Computed values

Rb3KZn2SnPb [Pm] by v2-sregTM => theoretical VBM–CBM gap 0.39 eV